DFT results

[rev-vdW-DF2//r2SCAN+rVV10] bare Ru(0001), reaction Ru(tmm)(CO)3 → C7H5O3Ru* + H* (by C-H scission; Ru(tmm)(CO)3 = tricarbonyl(trimethylenemethane)ruthenium) at a full inhibitor layer of 1,2,4-triazole (bound by triazole → C2H3N3*; 3.8 per nm²), less one molecule per cell,, 1.57 nm² cell (remark: not checked against measurements; the inhibitors move aside, over an unknown barrier; the top may be a constrained point on the way into the layer): TS energy relative to separated reactants = -0.57 eV, transition-state destabilization by the inhibitor (positive if raised), inhibited minus uninhibited surface at their respective best sites = 2.47 eV
[HSE06-D3(BJ)//r2SCAN+rVV10] amorphous SiO2 with 4.1 OH per nm², reaction [C2H3O2]* + Ru(EtCp)(NC4H4) → EtCp* + [C2H3O2]Ru(NC4H4) (Ru(EtCp)(NC4H4) = (ethylcyclopentadienyl)(pyrrolyl)ruthenium) at a full inhibitor layer of acetic acid (bound by AcOH + OH* → C2H3O2* + H2O; 3.4 per nm²), less one molecule per cell,, 1.45 nm² cell (remark: not checked against measurements; from a constrained structure, not a true saddle; one patch of a glass that a learned potential made; the slab has a lower form): TS energy relative to separated reactants = 2.67 eV, activation barrier from the adsorbed state = 3.81 eV
[rev-vdW-DF2//r2SCAN+rVV10] amorphous Al2O3 with 7.2 F per nm², reaction F* + HfCl4 → Cl* + HfFCl3, 1.11 nm² cell (remark: r2SCAN+rVV10 missed its lab check on barriers; a higher saddle may lie on the way; a lower path may exist; one patch of a glass that a learned potential made; other bonds change too; the saddle may be that of another motion; the slab has a lower form): TS energy relative to separated reactants = -0.51 eV
[ωB97M-V//r2SCAN+rVV10] amorphous HfO2 with 6.7 OH/nm², reaction O-H* + HfI4 → O-HfI3* + HI at a full inhibitor layer of butanethiol (bound by BuSH + OH* → C4H9S* + H2O; 3.3 per nm²), less one molecule per cell,, 1.19 nm² cell (remark: not checked against measurements; an unconfirmed saddle; one patch of a glass that a learned potential made): TS energy relative to separated reactants = -1.04 eV, activation barrier from the adsorbed state = 0.84 eV, transition-state destabilization by the inhibitor (positive if raised), inhibited minus uninhibited surface at their respective best sites = 1.21 eV
[r2SCAN+rVV10] amorphous Si3N4 surface with 4.3 NH2 nm⁻² and 4.3 NH nm⁻², reaction [C5H7O2]* + HfCp(NMe2)3 → NMe2* + [C5H7O2]Hf(C5H5)(NMe2)2 (HfCp(NMe2)3 = (cyclopentadienyl)tris(dimethylamido)hafnium) at a full inhibitor layer of acetylacetone (enol) (bound by Hacac + NH2* → C5H7O2* + NH3; 3.4 per nm²), less one molecule per cell,, 1.16 nm² cell (remark: not checked against measurements; from a constrained structure, not a true saddle; its edge-sharing tetrahedra may be unusually reactive; one patch of a glass that a learned potential made; the slab has a lower form): TS energy relative to separated reactants = 3.43 eV, activation barrier from the adsorbed state = 4.34 eV
[r2SCAN+rVV10] clean Cu(111), reaction CoCp2 → C10H9Co* + H* (by C-H scission; CoCp2 = bis(cyclopentadienyl)cobalt) at a full inhibitor layer of butanethiol (bound by BuSH → C4H9S* + ½ H2; 6.1 per nm²), 1.48 nm² cell (remark: not checked against measurements; a structure isn't fully relaxed; a surface atom is drawn up, over an unknown barrier; from a constrained structure, not a true saddle; includes a rearrangement of the surface; the inhibitors move aside, over an unknown barrier): TS energy relative to separated reactants = 4.14 eV, activation barrier from the adsorbed state = 4.47 eV, transition-state destabilization by the inhibitor (positive if raised), inhibited minus uninhibited surface at their respective best sites = 4.26 eV
[optB88-vdW//r2SCAN+rVV10] clean (100)-oriented TiN surface, reaction [Cl]* + Ru(EtCp)2 → EtCp* + [Cl]Ru(EtCp) (Ru(EtCp)2 = bis(ethylcyclopentadienyl)ruthenium) at a full inhibitor layer of chlorotrimethylsilane (bound by SiMe3Cl → SiC3H9* + Cl*; 2.2 per nm²), 1.78 nm² cell (remark: not checked against measurements; from a constrained structure, not a true saddle; the reference layer relaxed to a lower form): TS energy relative to separated reactants = 2.47 eV, activation barrier from the adsorbed state = 3.47 eV
[optB88-vdW//r2SCAN+rVV10] bare W(110), reaction Hf(NMe2)4 → C8H23HfN4* + H* (by C-H scission; Hf(NMe2)4 = tetrakis(dimethylamido)hafnium) at a full inhibitor layer of chlorotrimethylsilane (bound by SiMe3Cl → SiC3H9* + Cl*; 2.0 per nm²), less one molecule per cell,, 1.48 nm² cell (remark: not checked against measurements; an unconfirmed saddle; the inhibitors move aside, over an unknown barrier): TS energy relative to separated reactants = -1.75 eV, activation barrier from the adsorbed state = 0.48 eV, transition-state destabilization by the inhibitor (positive if raised), inhibited minus uninhibited surface at their respective best sites = 1.17 eV